Calculated properties

reaction Ru(CH2CHCHCH2)(PhEt)* → Ru(cyclo[C(CH2CH2)CHCHCHCHCH])(CH2CHCHCH2)* + H* on Ru(10-15) precovered with 5.9 NH per nm², 1.69 nm² cell, PhEt: ethylbenzene | rev-vdW-DF2 (remark: this method missed its lab check on clean surfaces' barriers; the layer rearranges into a higher form than its reference, and a lower one may exist; the barrier may be far too high, as the path may not begin at the reactant's lowest pose; the search may have missed a lower arrangement of the layer) | E<sub>TS</sub> − E<sub>IS</sub>, with the adsorbed reactant as initial state: 0.99 eV
RhH(PF<sub>3</sub>)<sub>4</sub>* → Rh(PF<sub>3</sub>)<sub>4</sub>* + H* on Rh(111) precovered with 5.7 NH/nm², lateral cell area: 1.57 nm² | r2SCAN+rVV10//rev-vdW-DF2 (remark: the same calculation in rev-vdW-DF2 missed its lab check on clean surfaces' barriers; an adsorbed state may be short-lived; the slab's lower magnetic state isn't used) | E<sub>TS</sub> − E<sub>IS</sub>, with the adsorbed reactant as initial state: 0.08 eV
reaction (CH3)2NNH2* → N(CH3)2* + NH2* on Ir(111) precovered with 1.9 hfac per nm², 1.61 nm² cell, hfac: hexafluoroacetylacetonate | RPBE//rev-vdW-DF2 | E<sub>TS</sub> − E<sub>IS</sub>, with the adsorbed reactant as initial state: 0.14 eV
reaction MoCp2Cl2* → MoCp2Cl* + Cl* on Mo(110) precovered with 11.4 Si per nm², lateral cell area: 1.75 nm² | optB88-vdW//rev-vdW-DF2 (remark: the same calculation in rev-vdW-DF2 missed its lab check on clean surfaces' barriers; the surface itself rearranges) | E<sub>TS</sub> − E<sub>IS</sub>, with the adsorbed reactant as initial state: 0.20 eV